DFT results

## RhSi in Pnma, #62, O(i), minimum-energy position, for H2O decomposing to dissolved O and free H2
r2SCAN+rVV10 on rescaled r2SCAN geometries results
remark: not checked against measurements
solution energy (without zero-point energy): 2.67 eV
solution energy (with zero-point energy from r2SCAN): 2.46 eV

## densified non-crystalline SiO2, one HF molecule, most stable site in a single supercell, center 2.47 Å from the nearest unperturbed host atom, shortest guest–host distance d(H–O) = 1.57 Å
rev-vdW-DF2 on r2SCAN+rVV10 geometries results
remark: not checked against measurements; the glass is a bond-switching model
solution energy (from the free gas, negative if bound): -0.31 eV